Calculated properties

Within rev-vdW-DF2, CoCl adsorbed on Co/Si-terminated CoSi(100) precovered with 13.7 Si per nm² (1.17 nm² cell) (remark: the surface itself rearranges; the layer rearranges into a higher form than its reference, and a lower one may exist) is found to have a shortest interfacial Co–Si bond, adsorbate Co to surface Si of 2.21 Å, a shortest Co_ads–Co_surf distance of 2.75 Å, a shortest interfacial Cl–Si bond, adsorbate Cl to surface Si of 2.22 Å and a cobalt–chlorine bond length in the adsorbate of 2.49 Å.